{"compound": "amorphous hafnium strontium tantalum oxide (Sr/(Hf+Sr+Ta) = 0.31, Ta/(Hf+Sr+Ta) = 0.11)", "method": "r²SCAN+rVV10", "remark": "a learned potential made the glass", "harmonic lattice specific heat CV at 500 K [kJ/(kg K)]": 0.346, "harmonic lattice specific heat CV at 600 K [kJ/(kg K)]": 0.357}
{"compound": "a-SiAlCaON (26.8 at.% Si, 6.6 at.% Al, 5.4 at.% Ca, 45.9 at.% O and 15.3 at.% N)", "method": "r²SCAN+rVV10", "remark": "a learned potential made the glass", "harmonic lattice specific heat CV at 500 K [kJ/(kg K)]": 0.952, "harmonic lattice specific heat CV at 600 K [kJ/(kg K)]": 1.01}
{"compound": "a-SiAlZrON (21.9 at.% Si, 13.7 at.% Al, 3.5 at.% Zr, 40.2 at.% O and 20.7 at.% N)", "method": "r²SCAN+rVV10", "remark": "a learned potential made the glass", "harmonic lattice specific heat CV at 100 K [kJ/(kg K)]": 0.206, "harmonic lattice specific heat CV at 150 K [kJ/(kg K)]": 0.353, "harmonic lattice specific heat CV at 200 K [kJ/(kg K)]": 0.482, "harmonic lattice specific heat CV at 250 K [kJ/(kg K)]": 0.590, "harmonic lattice specific heat CV at room temperature [kJ/(kg K)]": 0.679, "harmonic lattice specific heat CV at 400 K [kJ/(kg K)]": 0.810}
{"compound": "a-Al-B-O (cation ratio Al:B = 51:49)", "method": "r²SCAN+rVV10", "remark": "a learned potential made the glass", "harmonic lattice specific heat CV at 500 K [kJ/(kg K)]": 1.11, "harmonic lattice specific heat CV at 600 K [kJ/(kg K)]": 1.19}
{"compound": "a-SiAlON (36.8 at.% Si, 1.9 at.% Al, 30.6 at.% O and 30.6 at.% N)", "method": "r²SCAN+rVV10", "remark": "a learned potential made the glass", "harmonic lattice specific heat CV at 500 K [kJ/(kg K)]": 0.965, "harmonic lattice specific heat CV at 600 K [kJ/(kg K)]": 1.03}
{"compound": "amorphous Ge25Se50Te25", "method": "r²SCAN+rVV10", "remark": "a learned potential made the glass", "harmonic lattice specific heat CV at 100 K [kJ/(kg K)]": 0.198, "harmonic lattice specific heat CV at 150 K [kJ/(kg K)]": 0.233, "harmonic lattice specific heat CV at 200 K [kJ/(kg K)]": 0.250, "harmonic lattice specific heat CV at 250 K [kJ/(kg K)]": 0.260, "harmonic lattice specific heat CV at room temperature [kJ/(kg K)]": 0.265, "harmonic lattice specific heat CV at 400 K [kJ/(kg K)]": 0.271}
{"compound": "amorphous Hf86La14 oxide", "method": "r²SCAN+rVV10", "remark": "a learned potential made the glass", "harmonic lattice specific heat CV at 100 K [kJ/(kg K)]": 0.120, "harmonic lattice specific heat CV at 150 K [kJ/(kg K)]": 0.176, "harmonic lattice specific heat CV at 200 K [kJ/(kg K)]": 0.220, "harmonic lattice specific heat CV at 250 K [kJ/(kg K)]": 0.252, "harmonic lattice specific heat CV at room temperature [kJ/(kg K)]": 0.276, "harmonic lattice specific heat CV at 400 K [kJ/(kg K)]": 0.305}
{"compound": "amorphous Si55K30Na15 oxide", "method": "r²SCAN+rVV10", "remark": "a learned potential made the glass", "harmonic lattice specific heat CV at 500 K [kJ/(kg K)]": 0.932, "harmonic lattice specific heat CV at 600 K [kJ/(kg K)]": 0.978}
{"compound": "Fe-B-Mo-W amorphous alloy (20 at.% B, 10 at.% Mo and 8 at.% W, balance Fe)", "method": "r²SCAN", "remark": "a learned potential made the glass", "harmonic lattice specific heat CV at 500 K [kJ/(kg K)]": 0.386, "harmonic lattice specific heat CV at 600 K [kJ/(kg K)]": 0.392}
{"compound": "amorphous Al67La33 oxynitride with 38% N", "method": "r²SCAN+rVV10", "remark": "a learned potential made the glass", "harmonic lattice specific heat CV at 500 K [kJ/(kg K)]": 0.588, "harmonic lattice specific heat CV at 600 K [kJ/(kg K)]": 0.613}
{"compound": "amorphous Sb28Se72", "method": "r²SCAN+rVV10", "remark": "a learned potential made the glass", "harmonic lattice specific heat CV at 500 K [kJ/(kg K)]": 0.270, "harmonic lattice specific heat CV at 600 K [kJ/(kg K)]": 0.272}
{"compound": "a-IGTO (Sn:Ga:In = 58:35:7)", "method": "r²SCAN+rVV10", "remark": "a learned potential made the glass", "harmonic lattice specific heat CV at 500 K [kJ/(kg K)]": 0.476, "harmonic lattice specific heat CV at 600 K [kJ/(kg K)]": 0.492}